Calculations on a neutral Ca-on-Ga antisite in BaCaPt2Ga2 (P-3m1) (24-atom cell, from the pure elements) with r2SCAN+SOC yield a formation enthalpy of 1.03 eV.

With HSE, we obtain for a neutral vacant N site (site 6 of 6) in Ga2AlN3 (Pm) (24-atom cell, from the pure elements) (remark: doubtful: it includes the strain energy of another functional's geometry) a formation enthalpy of 3.91 eV.

Calculations on a neutral vacant Y site (14-fold site) in Y3GaN (Cmcm) (30-atom cell, from the pure elements) with r²SCAN yield a formation enthalpy of 3.00 eV.

With LAK, we obtain for a neutral vacant Zn site (site 1 of 2) in Cd2HgZn2Te5 (Cm) (30-atom cell, from the pure elements) (remark: doubtful: it includes the strain energy of another functional's geometry) a formation enthalpy of 2.38 eV.